{"compound": "monoclinic C5H5Cl2CuNO", "space_group": "P2_1/c", "method": "r²SCAN+rVV10", "B/G": 1.99, "longitudinal acoustic velocity [km/s]": 3.33, "sound velocity v_T (shear mode) [km/s]": 1.83, "average sound speed v_avg [km/s]": 2.04, "Debye temperature θ_D [K]": 265, "minimal lattice thermal conductivity (k_min) [W/m·K]": 0.74}
{"compound": "tetragonal Bi2SnBa7O2", "space_group": "I4/mmm", "system": "119Sn Mössbauer parameters", "method": "r²SCAN+rVV10", "Sn isomer shift relative to CaSnO3 or SnO2 [mm/s]": 1.81, "quadrupole splitting (QS) at the Sn site [mm/s]": 0.05, "principal EFG component V_zz at the Sn site [×10²¹ V/m²]": -0.59, "η of the EFG at Sn": 0.00}